DFT results

NaAuCl2 (space group P3m1) by PBE (remark: doubtful) => hole mass (harmonic mean over directions) 0.302 m_e
HfZr<sub>2</sub>VO<sub>8</sub> (space group Amm2, orthorhombic) by PBEsol => formation energy -3.19 eV/atom
Pb<sub>4</sub>SnSeTe<sub>4</sub> (space group R3m, rhombohedral) by GFN1-xTB (tight binding) => volume 28.3 Å³/atom
ordered Sc<sub>0.5</sub>In<sub>0.5</sub>N (space group R-3m, rhombohedral) by SevenNet-0 (machine-learned potential) => bulk modulus 168 GPa
Nb<sub>2</sub>VN<sub>3</sub> (space group Immm, orthorhombic), external pressure of 3 GPa by r2SCAN => magnetic moment 0.28 μB/atom
Ru<sub>3</sub>Co<sub>2</sub>Ga<sub>5</sub> (space group R-3m, rhombohedral), (0001)-plane biaxial strain: +3% by LDA (remark: doubtful) => density of states within about 0.2 eV of the Fermi level 0.663 states/eV per atom
GeCrTe3, sheet by PW91 => ionization potential 4.99 eV
PbGe<sub>2</sub>SiO<sub>8</sub> (space group P2, monoclinic) by LDA (remark: doubtful: it includes the strain energy of another functional's geometry) => formation energy -1.97 eV/atom